DFT results

Q: What does RPBE give for ZrTiO4 (P21/m) (remark: doubtful: it includes the strain energy of another functional's geometry)?
A: The enthalpy of formation is -2.96 eV atom⁻¹.
When ZrTiO4 (Pbcn) is measured, the formation enthalpy is -2024.1 kJ/mol (298 K).

Q: What does DFT (LDA) give for Ga2 Ge2 O5 (P-3m1)?
A: The enthalpy of formation is -1.39 eV atom⁻¹.

Task: estimate the MACE-MPA-0 (machine-learned potential) result for Cd8 Se3 Te5 (Pm) (Pm-type order, 33% pairs of dissimilar atoms).
Answer: enthalpy of formation -0.53 eV atom⁻¹

Q: What does DFT (LDA) give for BiAlSb2Te6 (R3m)?
A: The enthalpy of formation is -0.19 eV atom⁻¹.

Q: What does DFT (PBE) give for Cu2 Hg1 Zr1 (Fm-3m)?
A: The enthalpy of formation is -0.15 eV atom⁻¹.

Task: estimate the SevenNet-l3i5 (machine-learned potential) result for As2 In1 Tl1 (P4/mmm).
Answer: enthalpy of formation 0.08 eV atom⁻¹

Q: What does PET-MAD-S 1.6 (machine-learned potential) give for As1 In2 P1 (R3m)?
A: The enthalpy of formation is -0.37 eV atom⁻¹.

Task: estimate the DFT (PBE) result for KCaBr2I (Pmma).
Answer: enthalpy of formation -1.86 eV atom⁻¹

Q: What does DFT (LDA) give for Co4 Fe3 Ni2 Sn3 (P-3m1) (remark: doubtful: it includes the strain energy of another functional's geometry)?
A: The enthalpy of formation is 0.03 eV atom⁻¹.

Q: What does RPBE give for Ga6AlP3As4 (R3m) (remark: doubtful: it includes the strain energy of another functional's geometry)?
A: The enthalpy of formation is -0.38 eV atom⁻¹.

Task: estimate the DFT (PBE) result for Er2Mn5Fe6Co6 (R-3m).
Answer: enthalpy of formation -0.04 eV atom⁻¹

Q: What does DFT (PBEsol) give for Ge1 Si1 (P21) (remark: doubtful: it includes the strain energy of another functional's geometry)?
A: The enthalpy of formation is 0.01 eV atom⁻¹.

Task: estimate the DFT (LDA) result for Cu2 N1 Ni2 (P4/mmm) (remark: doubtful: it includes the strain energy of another functional's geometry).
Answer: enthalpy of formation 0.10 eV atom⁻¹

Task: estimate the MACE-MPA-0 (machine-learned potential) result for Al1 Rh1 Ru1 (P3m1).
Answer: enthalpy of formation -0.33 eV atom⁻¹

Task: estimate the PBE+U result for Eu1 Pr2 Se4 (I-42d).
Answer: enthalpy of formation -2.22 eV atom⁻¹

Task: estimate the DFT (LDA) result for As2 Mg1 Sn1 (R3m).
Answer: enthalpy of formation -0.22 eV atom⁻¹

Task: estimate the DFT (PBEsol) result for Ge1 O6 Sn1 Zn2 (R3).
Answer: enthalpy of formation -1.59 eV atom⁻¹

Q: What does DFT (LDA) give for MnGeS2 (C2/m) (remark: doubtful: it includes the strain energy of another functional's geometry)?
A: The enthalpy of formation is -0.44 eV atom⁻¹.

Q: What does r2SCAN+D3(BJ)-ATM give for S8 Sn1 Zr3 (Imm2)?
A: The enthalpy of formation is -1.30 eV atom⁻¹.

Task: estimate the r2SCAN+D4 result for Al2 As2 Bi1 Ga1 (P3m1).
Answer: enthalpy of formation -0.28 eV atom⁻¹

Q: What does MACE-MPA-0 (machine-learned potential) give for InGa3AlSb5 (Imm2)?
A: The enthalpy of formation is -0.15 eV atom⁻¹.

Q: What does DFT (PBEsol) give for Li2 Se2 Ta1 (P-4m2)?
A: The enthalpy of formation is -0.45 eV atom⁻¹.

Task: estimate the DFT (r2SCAN) result for Al8 As5 P3 (Cm) (Cm-type order, 50% pairs of dissimilar atoms) (remark: doubtful: it includes the strain energy of another functional's geometry).
Answer: enthalpy of formation -0.67 eV atom⁻¹

Q: What does PBE+D3 give for Al1 Cl4 Li1 (P-4m2)?
A: The enthalpy of formation is -1.45 eV atom⁻¹.

Task: estimate the PET-OMat-S (machine-learned potential) result for Fe2CoNi (I-4m2).
Answer: enthalpy of formation 0.01 eV atom⁻¹

Q: What does DFT (PBEsol) give for Ba2TiPbO6 (P4/mmm)?
A: The enthalpy of formation is -2.46 eV atom⁻¹.

Task: estimate the DFT (LDA) result for ZrTiS4 (P-3m1) (remark: doubtful: it includes the strain energy of another functional's geometry).
Answer: enthalpy of formation -1.55 eV atom⁻¹

Q: What does DFT (PBEsol) give for BaCa (Pm-3m)?
A: The enthalpy of formation is 0.03 eV atom⁻¹.

Task: estimate the DFT (LDA) result for In2 S1 Se1 (P-6m2) (remark: doubtful: it includes the strain energy of another functional's geometry).
Answer: enthalpy of formation -0.52 eV atom⁻¹

Task: estimate the MACE-MPA-0+D3(BJ) (machine-learned potential) result for Ga2 Ge4 O11 (P-1).
Answer: enthalpy of formation -1.85 eV atom⁻¹

Q: What does DFT (PBEsol) give for Ba2CeTiO6 (P4/mmm)?
A: The enthalpy of formation is -3.17 eV atom⁻¹.

Task: estimate the DFT (r2SCAN) result for a sheet of Sn2SiTe4Se2.
Answer: enthalpy of formation -0.13 eV atom⁻¹